Calculated properties

- Cu3Sc3SiSe8 (space group P-4), -3.6% biaxial strain in the (001) plane, other dimensions held: hybrid DFT (HSE06) ⟨d_NN⟩ 2.387 Å, smallest first-neighbour distance of copper 2.400 Å, first-shell Cu bond distance (max.) 2.422 Å
- Cd2OSe (space group Pnma), at the lattice parameters of Cd2OS: DFT (r2SCAN) ⟨d_NN⟩ 2.260 Å, mean bond length between the Se site and its 5 nearest neighbours 2.712 Å
- Hg4Mg2Se5S (space group Cm), under biaxial strain of +1.5% in the (100) plane, other dimensions fixed: hybrid DFT (HSE06) ⟨d_NN⟩ 2.591 Å, smallest first-neighbour distance of selenium 2.596 Å, first-shell Se bond distance (max.) 2.709 Å
- chalcopyrite CuInSe2 (space group I-42d), +1.6% uniaxial strain along [110], other dimensions held: DFT (r2SCAN) ⟨d_NN⟩ 2.483 Å, smallest first-neighbour distance of copper 2.434 Å, first-shell Cu bond distance (max.) 2.441 Å